First-principles data

compound; case; theory; remark; result
CHCCHCHCC at Al-terminated ZrAl₃(110) (D0₂₃ phase); -; rev-vdW-DF2; this method missed its lab check; formation energy relative to CH₄(g) and H₂(g) 7.71 eV
NH2NH adsorbed on Ru(0001) precovered with 2.9 PF3 per nm²; 1.02 nm² cell; r2SCAN+rVV10//rev-vdW-DF2; the same calculation in rev-vdW-DF2 missed its lab check on clean surfaces; "formation energy relative to NH₃(g) and H₂(g) -0.09 eV; ΔΔE_ads vs. clean surface (positive = weaker binding) -0.15 eV"
V_O near the a-HfO₂/1L-WSe₂ interface; 5.2 Å from interface 1 on the amorphous HfO₂ side, site bound to 4 Hf, Fermi energy at the valence band edge of the WSe₂ monolayer, chemical potential from molecular O₂; r2SCAN+rVV10; "one site in one model; a nearby site is lower; a lower state of another sort isn't counted; a lower structure may be missing; not checked against measurements"; formation energy of the defect with charge q = +2 4.54 eV
SiHI₂/Si-terminated NbSi₂(10-12) with an I precoverage of 5.2 nm⁻²; cell cross-section 1.53 nm^2; rev-vdW-DF2; "this method missed its lab check on clean surfaces; the surface itself rearranges"; formation energy relative to HI(g), SiH₄(g) and H₂(g) -1.97 eV
CHOH on Ir(211) at an initial Cp coverage of 1.6 nm⁻²; cell cross-section 1.82 nm^2; rev-vdW-DF2; this method missed its lab check on clean surfaces; formation energy relative to CH₄(g), H₂O(g) and H₂(g) 0.44 eV
hydrogen interstitial (H_i) in amorphous In-Si oxide with In:Si = 14:1; averaged over 7 sites with 2 In around the site, E_F at the CBM, relative to ½H₂; HSE06; "a learned potential made the glass; not checked against measurements"; ΔE_f for q = -1, considering only hydridic H for q = -1 1.54 eV
CH₂CHCH(ads) on NiAl(100) with Al termination; -; r2SCAN+rVV10//rev-vdW-DF2; the same calculation in rev-vdW-DF2 missed its lab check; formation energy relative to CH₄(g) and H₂(g) 2.21 eV
SiHI2 adsorbed on Si-terminated MnP-type RhSi(011) (axes b < a < c) precovered with 4.4 PF3 per nm²; cell cross-section 1.58 nm^2; optB88-vdW//rev-vdW-DF2; the same calculation in rev-vdW-DF2 missed its lab check on clean surfaces; formation energy relative to HI(g), SiH₄(g) and H₂(g) -1.69 eV
V_Si near the interface of HfO₂-capped SiO₂ on Si(001); 4.4 Å into the Si from interface 1 (upper Si(001) face against SiO₂), 4 Si-bonded site, E_F at VBM(Si), Si reservoir; HSE06; "one site in one model; a nearby site is lower; a lower state of another sort isn't counted; a broken-symmetry spin state; not checked against measurements"; formation energy of the defect with charge q = 0 4.10 eV
Zn on Al's site near the interface of amorphous Al2O3 on amorphous In3GaZn2O8; 0.7 Å into the amorphous Al2O3 from interface 2, at a site bonded to 5 O, Fermi level at the VBM of amorphous In3GaZn2O8, against hcp Zn and fcc Al; HSE06; "one site in one model; a hybrid's energy for a metal is a doubtful reference; not checked against measurements"; "formation energy of the defect with charge q = 0 5.93 eV; formation energy of the defect with charge q = -1 6.11 eV"
interstitial H near the interface of pseudomorphic Al0.25Ga0.75As on GaAs(001); 2.8 Å into the Al0.25Ga0.75As from interface 1, bonded to 1 As + 1 Ga at charge +1, bonded to 1 Al at charge -1, Fermi level at the VBM of GaAs, against H2 molecules; HISS; "one site in one model; not checked against measurements"; "formation energy of the defect with charge q = 0 2.06 eV; formation energy of the defect with charge q = -1 2.41 eV"
cyclo[CCCHCHCH] adsorbed on Si-terminated PtSi(011) (axes b < a < c) precovered with 12.7 Pt per nm²; cell cross-section 1.58 nm^2; rev-vdW-DF2; "this method missed its lab check on clean surfaces; the surface itself rearranges; the layer rearranges into a lower form than its reference; the layer is metastable"; "formation energy relative to CH₄(g) and H₂(g) 6.36 eV; ΔΔE_ads vs. clean surface (positive = weaker binding) 0.31 eV"
Ga_i point defect near the interface of a-Al₂O₃ on a-InGaZn₄O₇; 0.2 Å into the amorphous Al2O3 from interface 1, bonded to 4 O at charge +3, bonded to 3 O + 2 Zn at charge +1, Fermi level at the VBM of amorphous InGaZn4O7, against α-Ga; HISS; "one site in one model; a hybrid's energy for a metal is a doubtful reference; not checked against measurements"; formation energy of the defect with charge q = +1 -2.16 eV
Ta(NH3)Cp(CO)4 adsorbed on N-terminated ε-TaN(10-11); -; r2SCAN+rVV10//rev-vdW-DF2; the same calculation in rev-vdW-DF2 missed its lab check; formation energy with Ta(s), CH₄(g), H₂O(g), NH₃(g) and H₂(g) as reference species 9.77 eV
interstitial H near the interface of SiO₂ on Si₀.₇₅Ge₀.₂₅(110) strained to Si; 0.2 Å into the Si0.75Ge0.25 from interface 1, bonded to 1 Si at charge +1, bonded to 1 Si at charge -1, Fermi level at the VBM of Si0.75Ge0.25, against H2 molecules; HISS; "one site in one model; its rebonding leaves an atom further out short of a bond; not checked against measurements"; formation energy of the defect with charge q = 0 1.49 eV
interstitial H near the nitrided SiO₂/4H-SiC(11-20) interface; 6.8 Å into the 4H-SiC from interface 2, bonded to 1 C at charge +1, bonded to 4 Si at charge -1, Fermi level at the VBM of 4H-SiC, against H2 molecules; HSE06; "one site in one model; its depth differs with its charge; not checked against measurements"; formation energy of the defect with charge q = -1 4.23 eV
SiFI adsorbed on the (110) facet of tetragonal-phase MoSi₂ terminated by molybdenum and silicon; -; rev-vdW-DF2; "this method missed its lab check; some starts fell apart, so it may be short-lived"; E_form using HF, SiH₄, HI and H₂ gases as references -3.23 eV
interstitial Cu near the interface of SiO2 on Si3N4; 0.5 Å into the amorphous SiO2 from interface 2, bonded to 2 N + 2 O at charge +2, bonded to 1 N + 1 O + 2 Si at charge -1, Fermi level at the VBM of amorphous Si3N4, against fcc Cu; r2SCAN; "one site in one model; not converged with the cell's size; not checked against measurements"; formation energy of the defect with charge q = -1 5.47 eV
interstitial H near the interface of HfO2 on GaAs(110); 1.9 Å into the GaAs from interface 2, the lower (110) face of GaAs against HfO2, bonded to 1 As + 1 Ga at charge +1, bonded to 1 Ga at charge -1, Fermi level at the VBM of GaAs, against H2 molecules; HISS; "one site in one model; not checked against measurements"; formation energy of the defect with charge q = 0 1.88 eV
N_O substitutional defect near the SiO₂/Al₀.₂₅Ga₀.₇₅N interface, polar-face model; 2.2 Å into the amorphous SiO2 from interface 1, the metal face, (0001), of Al0.25Ga0.75N against SiO2, at a site bonded to 2 Si, Fermi level at the VBM of Al0.25Ga0.75N, against N2 molecules and O2 molecules; HSE06; "one site in one model; not checked against measurements"; "formation energy of the defect with charge q = +1 3.95 eV; formation energy of the defect with charge q = 0 5.20 eV"
Si on Hf's site near the interface of amorphous HfO2 on amorphous InGaZn4O7; 5.4 Å into the amorphous HfO2 from interface 1, at a site bonded to 7 O, Fermi level at the VBM of amorphous InGaZn4O7, against Si and hcp Hf; r2SCAN; "one site in one model; not converged with the cell's size; not checked against measurements"; formation energy of the defect with charge q = 0 3.41 eV
an O vacancy near the interface of amorphous La2O3 on amorphous HfO2; 2.2 Å into the amorphous HfO2 from interface 2, at a site bonded to 4 Hf, Fermi level at the VBM of amorphous La2O3, against O2 molecules; HISS; "one site in one model; the defect moves or rebonds away from this site; not converged with the cell's size; a lower structure may be missing; not checked against measurements"; formation energy of the defect with charge q = +2 -1.60 eV
cyclo-C(CHCH₃)CHCHCHCH–Ni adsorbed on the Al termination of Ni₂Al₃(10-11); -; r2SCAN+rVV10//rev-vdW-DF2; the same calculation in rev-vdW-DF2 missed its lab check; formation energy referenced to solid Ni and gas-phase CH₄ and H₂ 5.57 eV
MoO* on Si-terminated Mo₃Si(110) precovered with 14.8 Si*/nm²; cell cross-section 1.35 nm^2; r2SCAN+rVV10//rev-vdW-DF2; "the same calculation in rev-vdW-DF2 missed its lab check on clean surfaces; the surface itself rearranges; an adsorbed state may be short-lived; the layer has a lower arrangement that the search missed"; "formation energy referenced to solid Mo and gas-phase H₂O and H₂ -0.48 eV; ΔΔE_ads vs. clean surface (positive = weaker binding) -0.49 eV"